Q: What does a mean-field microkinetic model on optB88-vdW//rev-vdW-DF2 (worse than guessing on published processes) give for thermal atomic layer deposition of CoSi on the Co/Si-terminated CoSi(100) surface using Co(iPr-amd)_2 followed by SiH<sub>2</sub>I<sub>2</sub> (doses: 10 Pa for 2 s then 100 Pa for 10 s, with 5 s purges, iPr-amd: N,N'-diisopropylacetamidinate) (remark: this model missed its lab check; growth from the precursor alone may be false; the precursor already loosens a ligand as it lands; the model has no sink for the precursor's carbon, so any that stays limits growth; some by-products' volatility is assumed; self-limited growth, off the film's composition, with solid Si3N4 favoured)?
A: The net growth per cycle of cobalt at a deposition temperature of 300 °C is 1.4 atoms/nm² and the net growth per cycle of silicon at a deposition temperature of 300 °C is 2.8 atoms/nm².

Task: estimate the result of a mean-field microkinetic model on optB88-vdW//rev-vdW-DF2 (worse than guessing on published processes) for thermal ALD of CoSi2 on Co/Si-terminated CoSi2(110) from Co(Me-amd)2, then Si3H8 (doses: 10 Pa for 2 s then 100 Pa for 10 s, with 5 s purges, Me-amd: N,N'-dimethylacetamidinate) (remark: this model missed its lab check; the model has no sink for the precursor's carbon, so any that stays limits growth; no growth of CoSi2, with solid C favoured; that may be false, as this functional puts deposition too far uphill).
Answer: net growth per cycle of cobalt at a deposition temperature of 400 °C 0.00 atoms/nm² and net growth per cycle of silicon at a deposition temperature of 400 °C 0.00 atoms/nm²

Task: estimate the result of a mean-field microkinetic model on r²SCAN+rVV10//rev-vdW-DF2 (worse than guessing on published processes) for thermal ALD of Co on Co(0001) from CoCp2, then O<sub>2</sub>, then CH<sub>3</sub>OH (doses: 10 Pa for 2 s then 100 Pa for 10 s then 100 Pa for 10 s, with 5 s purges) (remark: this model missed its lab check; the model has no sink for the precursor's carbon, so any that stays limits growth; saturation is unsure, as dense layers rebuild the surface; self-limited growth).
Answer: net growth per cycle of cobalt at a deposition temperature of 300 °C 0.86 atoms/nm² and net growth per cycle of cobalt at a deposition temperature of 400 °C 0.47 atoms/nm²